rev-vdW-DF2 run on solid La(C12H22NO2)3 (C12H22NO2 has SMILES CCC(C=C([O-])C(C)(C)C)=NCCOC), molecular solid, P-1, 2 f.u. per primitive cell, assumed isostructural with the neodymium analogue finished: mean La-O bond length = 2.526 Å, mean La-N bond length = 2.641 Å, intermolecular d_min(H···H) = 1.91 Å, nearest C–H distance between neighboring molecules = 2.67 Å, nearest O–H distance between neighboring molecules = 2.58 Å, nearest La–C distance between neighboring molecules = 4.07 Å